Calculated properties

We ran r2SCAN ΔSCF on r2SCAN+rVV10 geometries on an O atom (in C2H6InO3; bonded to C and O) of the adsorbed product of the step O-InMe2* + O3 → O-InMe(CH2-OOOH)* (earlier: InMe3 binds at O-H and loses Me as CH4) on α-cristobalite SiO2 (101) with silanol number αOH = 4.9 nm⁻² (single silanols) (coverage 0.61 per nm²) (remark: its lab check passed, but had no case like this; the product may have lower forms) and found that its O 1s binding energy (referenced to the vacuum level of the adsorbate-free surface, calibrated to one measured line) is 539.16 eV, its O 1s core-level shift with respect to the substrate line is 1.19 eV, its initial-state O 1s chemical shift referenced to the substrate signal is 1.66 eV and its final-state (screening) contribution to the O 1s binding energy shift from the substrate line is -0.47 eV.